First-principles data

cyclo[CH2CH2CH2CH2CH2CH]* → cyclo[CH2CH2CH2CH2CHCH]* + H* on Ru(10-11); rev-vdW-DF2 (remark: not checked against measurements); reaction energy with each species adsorbed separately -0.56 eV
the reaction Ni(iPr-dad)* → Ni(CH3CH(CH3)NCHCHNC(CH3)CH3)* + H* on Al/Ni-terminated NiAl(110), iPr-dad: 1,4-diisopropyl-1,4-diazabutadiene; rev-vdW-DF2 (remark: this method puts whole depositions too far uphill); reaction energy with each species adsorbed separately 0.14 eV
reaction Si(CH3)(N(C(CH3)(NCH3))(CH3))* → SiN(C(CH3)(NCH3))(CH3)* + CH3* on Cu(111); optB88-vdW//rev-vdW-DF2 (remark: not checked against measurements); reaction energy with each species adsorbed separately 0.98 eV
*SiH4 → *SiH3 + *H on Rh(111) predosed with chlorine to 4.0 atoms nm⁻², cell cross-section 1.01 nm^2; rev-vdW-DF2 (remark: not checked against measurements; an adsorbed state may be short-lived; it may split as it lands); reaction energy with each species adsorbed separately -1.78 eV
CH2C(a) → CH2(a) + C(a) on the molybdenum (110) surface; rev-vdW-DF2 (remark: not checked against measurements); reaction energy with each species adsorbed separately -0.17 eV
amorphous SiO2 with a methylated surface, used as a model of SiOCH, having 2.8 Si-CH3 and 1.4 OH per square nanometer, reaction Ru(tmm)(CO)3 → Ru(tmm)(CO)2* + CO (Ru(tmm)(CO)3 = tricarbonyl(trimethylenemethane)ruthenium) at a full inhibitor layer of butyltrihydroxysilane (bound by Si(nBu)(OH)3 → SiC4H11O3* + H*; 2.8 per nm²), less one molecule per cell,, simulation cell cross-section 1.45 nm²; optB88-vdW//r2SCAN+rVV10 (remark: not checked against measurements; one patch of a glass that a learned potential made; the slab may have a lower form); energy of the adsorbed products relative to the separated reactants 0.77 eV; energy of the separated products relative to the separated reactants 1.07 eV
amorphous SiBCN network in which 8% of the atoms are hydrogen (simulation cell Si28B24N54C8H10), reaction B-N + HF → B-F + H-N of one molecule with one B-N bond, single typical site, bond length 1.46 Å, target B coordination: 3 N, leaving N coordination: 1 B and 2 Si, angles to the bond at N: 81°, 83°; r2SCAN+rVV10 (remark: this method missed its lab check on reaction energies; the glass is a bond-switching model; other bonds change too; this glass's gap and easiest reactions may be those of defects); energy of reaction from the separated gas molecule and glass, negative when energetically favored -1.11 eV
a-InGaZnO4 with a surface OH coverage of 6.9 per nm², reaction [C4H9S]* + HfCl4 → Cl* + [C4H9S]HfCl3 at a full inhibitor layer of butanethiol (bound by BuSH + OH* → C4H9S* + H2O; 5.2 per nm²), simulation cell cross-section 1.16 nm²; HSE06-D3(BJ)//r2SCAN+rVV10 (remark: not checked against measurements; in the adsorbed product the ligand only bridges to the surface; one patch of a glass that a learned potential made; the slab has a lower form); energy of the adsorbed products relative to the separated reactants -0.98 eV